Computed values

the gas-phase ligand exchange Ga(CH3)3 + SiCl(CH3)3 → Ga(CH3)2Cl + Si(CH3)4 was studied in ωB97X-D3(BJ), where its Ga-Cl distance (new bond in the first product) equals 2.17 Å, its Ga-Cl Mayer bond order (new bond in the first product) equals 1.04, its Hirshfeld charge on the Ga in the first product equals 0.53 e, its Si-C distance (new bond in the second product) equals 1.88 Å, its Si-C Mayer bond order (new bond in the second product) equals 1.12 and its Hirshfeld charge on the Si in the second product equals 0.39 e.